Computed values

monoclinic PbTe3 (P21/m, no. 11), (102) surface | r²SCAN+rVV10 | surface energy γ: 0.28 J/m^2
triclinic Ag2CdZn3In2S8 (P1, no. 1), (010) surface | DFT-r2SCAN | surface energy γ: 0.44 J/m^2
monoclinic Cu2ZnSiTe2S2 (C2, no. 5), (100) surface | r²SCAN+rVV10 | surface energy γ: 0.51 J/m^2
orthorhombic holmium aluminate, (100) surface | DFT-r2SCAN | surface energy γ: 1.75 J/m^2
rhombohedral Sb3Se4 (R-3m, no. 166), (0001) surface | r²SCAN+rVV10 | surface energy γ: 0.16 J/m^2
orthorhombic BaAg2Zn3 (Cmcm, no. 63), (100) surface | DFT-r2SCAN | surface energy γ: 0.77 J/m^2
NaBa3O2 (P21/m), (10-2) surface | DFT-r2SCAN | surface energy γ: 0.20 J/m^2
orthorhombic LiSrTa2O6F (Imma, no. 74), (011) surface | DFT-r2SCAN | surface energy γ: 1.02 J/m^2
orthorhombic Ta3AlC (Cmcm, no. 63), (010) surface | DFT-r2SCAN | surface energy γ: 2.61 J/m^2
hexagonal YHg3 (P63/mmc, no. 194), (0001) surface | DFT-r2SCAN | surface energy γ: 0.72 J/m^2
tetragonal Bi3O2S3 (I4/mmm, no. 139), (001) surface | DFT-r2SCAN | surface energy γ: 0.16 J/m^2
Heusler Co2TiGe, (331) surface | DFT-r2SCAN | surface energy γ: 2.40 J/m^2